DFT results

| Formula | Space group | Functional | Permittivity at 633 nm (ε1) | Permittivity at 633 nm (ε2) |
|---|---|---|---|---|
| Lu5Ga3O | I4/mcm | r²SCAN | -6.7 | 18 |
| Sc<sub>2</sub>RhAl<sub>8</sub> | P4/mmm | r²SCAN | 4.6 | 26 |
| HfNbS<sub>4</sub> | C2/m | r2SCAN+rVV10 | 8.2 | 8.5 |
| Ta<sub>3</sub>Mn<sub>2</sub>Rh | P4/mmm | r²SCAN | 10 | 28 |